First-principles data

compound  space group  case  functional  remark  result
FeAg2  Pnma, No. 62  keeping the FePd2 lattice  r²SCAN  -  DOS near EF (about ±0.4 eV) 0.570 states/eV per atom; spin polarization near the Fermi level -50.20 %; maximum spin magnetic moment on a single atom 2.935 Bohr magnetons
Fe3Si4  C2/m, No. 12  spin-restricted  GGA-PBEsol  -  DOS near EF (about ±0.4 eV) 0.881 states/eV per atom; relative energy vs. the run started from ferromagnetic order 0.78 meV per Fe atom
Ta2IrAl3  P63/mmc  -  GGA-PBEsol  -  DOS near EF (about ±0.4 eV) 0.513 states/eV per atom
Mn3Fe2IrSi6  C2/m, No. 12  -  DFT-LDA  -  DOS near EF (about ±0.4 eV) 0.616 states/eV per atom
Zr5Al3  I4/mcm, No. 140  -  optB88-vdW  doubtful: the average over energy may be far from the value at the Fermi level itself, and can even change the other way  DOS near EF (about ±0.4 eV) 1.128 states/eV per atom
KV2Br6  P-31m, No. 162  spin-restricted  DFT-LDA  -  DOS near EF (about ±0.4 eV) 1.315 states/eV per atom
TaNbVWTe8  Cm, No. 8  +3% equibiaxial strain in (100)  r2SCAN+rVV10  -  DOS near EF (about ±0.4 eV) 0.441 states/eV per atom; spin polarization near the Fermi level -2.57 %; maximum spin magnetic moment on a single atom 1.796 Bohr magnetons; elastic strain energy 16.87 meV per atom; half-trace of the in-plane stress tensor (compression negative) 3.167 GPa
InCuS  R-3m, No. 166  -  vdW-DF2  doubtful: the average over energy may be far from the value at the Fermi level itself, and can even change the other way  DOS near EF (about ±0.4 eV) 0.275 states/eV per atom
Zr3TaGa2C2  P-3m1, No. 164  -  GGA-PBEsol  -  DOS near EF (about ±0.4 eV) 0.351 states/eV per atom
Pt5S3Se6Te  P3m1, No. 156  +2.25% equibiaxial strain in (0001)  HSE06+D3(BJ)  -  DOS near EF (about ±0.4 eV) 0.204 states/eV per atom
HfTi3V8N4  I4mm, No. 107  -  GGA-PBEsol  -  DOS near EF (about ±0.4 eV) 0.810 states/eV per atom
Ta2Ag9Ni  I4/mmm  I4/mmm order with 56% unlike pairs  r²SCAN  doubtful  DOS near EF (about ±0.4 eV) 0.523 states/eV per atom; ΔE relative to the P4/mmm configuration -176.2 meV per atom